Computed values

We ran LAK on r²SCAN geometries on an O atom (bonded to 2 Ga and 1 Zn; 3.06 Å from the defect) at an O vacancy (charge 0; the missing O was bonded to 1 In, 1 Ga and 1 Zn; nearest metals Ga at 1.6 Å, Zn at 1.8 Å, In at 2.0 Å, Zn at 3.4 Å and Ga at 3.5 Å) in amorphous multicomponent oxide with In, Ga and Zn cations in a mole ratio of 1:2:1 (remark: such values missed their lab check; a learned potential made the glass) and found that its nuclear quadrupole coupling constant C_Q of ¹⁷O is 4.88 MHz. When an O atom (bonded to 1 In, 1 Ga and 1 Zn; 3.63 Å from the defect) at an O vacancy holding one H (charge +1; as H on metal; the missing O was bonded to 1 In, 1 Ga and 1 Zn; nearest metals In at 1.7 Å, Ga at 2.1 Å, Zn at 2.2 Å, Zn at 2.8 Å and Ga at 3.0 Å) in InGaZnO4 quenched into the amorphous state at 3 K ps⁻¹ is calculated with r2SCAN meta-GGA (remark: such values missed their lab check; a learned potential made the glass), the nuclear quadrupole coupling constant C_Q of ¹⁷O is 4.97 MHz and the quadrupolar asymmetry parameter ηQ is 0.23.